First-principles data

- α-cristobalite SiO2(101) with 4.9 single silanols per nm², band of the O-H stretch of weakly hydrogen-bonded OH bonded to Si (the lower in wavenumber of 2 such; one mode per cell) at the reacting site before the step Ga-O-H* + HfCl4 → Ga-O-HfCl3* + HCl (earlier: GaMe3 binds at O-H and loses Me as CH4, then H2O replaces the grafted group's Me with OH, releasing CH4 (twice)), 1.6 nm² cell: GGA-PBEsol (remark: not checked against measurements; another conformer than in r2SCAN+rVV10) infrared intensity I_⊥ (per cell, field perpendicular to the surface plane) 14 km/mol
- β-Si₃N₄(0001) with NH₂ and NH coverages of 6.0 and 6.0 nm⁻², band of the rock of NH2 bonded to Si (mixed with the antisymmetric Si-N stretch of NH bonded to two Si; 2 modes per cell) at the reacting site before the step N-H* + SiH3(NiPr2) → N-SiH3* + HNiPr2, 1.5 nm² surface cell: rev-vdW-DF2 (remark: not checked against measurements; less sure, as it couples to atoms that were held) infrared intensity I_⊥ (per cell, field perpendicular to the surface plane) 4.0 km/mol